We ran r2SCAN+rVV10 on the reaction CH3* + H* → CH4(g) (recombinative desorption) at two bonded surface atoms (Ga-CH3 and N-H) on otherwise adsorbate-free GaN(10-10) slab with an applied in-plane strain of +1.5% (1.35 nm² supercell) and found that its Bader charge on the reacting Ga atom in the transition state is 1.65 e, its Bader charge on the reacting N atom in the transition state is -1.61 e, its Bader charge on the reacting H atom in the transition state is 0.34 e and its Bader charge on the reacting C atom in the transition state is -0.46 e.

When the reaction AsH3(g) → AsH2* + H* (dissociative adsorption; AsH2 goes to the Ga atom and H to the As atom) at two bonded surface atoms (bare Ga and bare As) on clean GaAs(110), strained by +1.5% in its plane (1.39 nm² cell) is calculated with r2SCAN+rVV10, the Bader charge on the reacting Ga atom in the transition state is 0.72 e and the Bader charge on the reacting H atom in the transition state is 0.01 e.